First-principles data

MgO (halite structure), film orientation: (001), biaxial strain: +2%, space group: I4/mmm, axes: pseudocubic with a ≤ b, single domain, fixed strain, 0 K
functional: LDA
remark: not checked against measurements; r2SCAN+rVV10 misses the rise in permittivity seen in real (Be,Mg)O films
out-of-plane dielectric constant between fields of ±1 MV/cm: 8.05
field-induced polarization perpendicular to the film at 1 MV/cm: 0.62 μC/cm2
stored energy density U (E = 1 MV/cm, out of plane): 0.31 J/cm³